Calculated properties

harmonic transition-state theory on optB88-vdW//rev-vdW-DF2 predicts that loss of one I from SiIOC(CH₃)(CHC(CH₃)(O))* to form SiOC(CH₃)(CHC(CH₃)(O))* and I* on mixed Co/Si-terminated CoSi(100) (remark: the same calculation in rev-vdW-DF2 missed its lab check on barriers; close to its periodic image, so may depend on the cell's size) has a log10 of the forward rate coefficient in s⁻¹ at 200 °C of 5.4, a log10 of the forward rate coefficient in s⁻¹ at 300 °C of 6.7 and a log10 of the forward rate coefficient in s⁻¹ at 400 °C of 7.6.
HSE06 gives intralayer H interstitial in free-standing monolayer 2H-WS₂ (remark: depends on the cell's size; the same atoms are lower as another defect; such values missed their lab check) a (0/−1) thermodynamic transition level above the valence band edge of 2.56 eV, a (0/−1) thermodynamic transition level below the conduction band edge of -0.20 eV and a (0/-1) charge transition level relative to the vacuum level of -3.55 eV.
one-shot HSE06 on r2SCAN+rVV10 orbitals and geometries predicts that a (2̄01)-oriented freestanding β-Ga₂O₃ (C2/m) film 6 cation layers thick (indexed on a 12.2 × 3.0 × 5.8 Å cell, 2×1 cell, with 4 HF taken up on each face per 45 Å² cell) (remark: not checked against measurements; sensitive to the arrangement of H; the k-mesh can miss a band edge) has a χ (bulk CBM, two-surface average) of 3.55 eV.
rev-vdW-DF2 predicts that NHNH adsorbed on Ru(10-11) has a ΔZPE of adsorption of 0.09 eV, a net Bader charge of the adsorbate of -0.60 e, a work-function difference between the surface with and without the adsorbate, one adsorbate per 0.93 nm² of -0.78 eV and a harmonic ν_max of the adsorbate of 3347 1/cm.
ωB97X-D3(BJ) predicts that gaseous BCl2(OSiH3)⁺ (doublet, cation of: dichloro(siloxy)borane) has a Hirshfeld charge on B of 0.29 e, a lowest Hirshfeld (stockholder) charge at any one chlorine centre of 0.07 e, a highest q_Hirshfeld among the Cl atoms of 0.22 e, a Hirshfeld charge on the siloxo ligand of 0.41 e, a B Hirshfeld spin population of 0.01 and a least positive Hirshfeld spin population of any chlorine atom of 0.01.
transition-state theory on r2SCAN+rVV10 gives butanethiol adsorbed on Cu(100), with half a layer of Cl in fourfold hollows (c(2×2)) (1.01 nm² cell) (remark: not checked against measurements) a log10[k_des,mol (s⁻¹)] at 150 °C of 12.6.
rev-vdW-DF2//r2SCAN+rVV10 gives the reaction N-H* + Si2Cl6 → N-SiCl3* + SiHCl3 on amorphous Si3N4 with 4.3 NH2 and 4.3 NH per nm² (1.16 nm² cell) (remark: r2SCAN+rVV10 missed its lab check on barriers; a higher saddle may lie on the way; includes a surface proton's move; its edge-sharing tetrahedra may be unusually reactive; one patch of a glass that a learned potential made; the slab has a lower form) an activation energy Ea referenced to the adsorbed state of 0.72 eV.
ωB97M-V//r2SCAN+rVV10 with a CCSD(T) cluster correction predicts that the etch step (*CH2)2(*O)SiF + CH3F(g) → (*CH2)(*O)SiF2 + *CH2(CH3) (CH3F breaking the Si-C back bond; CH2 in place of two of the site's O neighbours) on α-cristobalite SiO2(101) with 4.9 single silanols per nm² (1.63 nm² cell) (remark: not checked against measurements) has a binding energy of the reactant on the surface before reaction (negative if bound) of -0.43 eV and an E(product) − E(separated reactants) of 1.16 eV.